Simulation summary

an O vacancy with 2 N in place of 2 O beside it near the interface of orthorhombic Hf0.5Zr0.5O2(100) on amorphous Al2O3 (0.0 Å into the amorphous Al2O3 from interface 1) was studied in r²SCAN (remark: one site in one model; the glass itself may hold the carrier; involves a charge at which two N have bonded as N2 or its anion; the defect moves or rebonds away from this site; a nearby site is lower; a lower state of another sort isn't counted; includes a wider rearrangement of the stack; its depth differs with its charge; the same calculation in HSE06 missed its lab check), where its CTL (+6/+4) relative to the o-Hf₀.₅Zr₀.₅O₂ VBM equals 0.93 eV.